DFT results

HSE06 gives SnPb4SeTe4 [C2/m] (+2% uniaxial strain along [001]) a V/N of 33.2 Å^3/atom.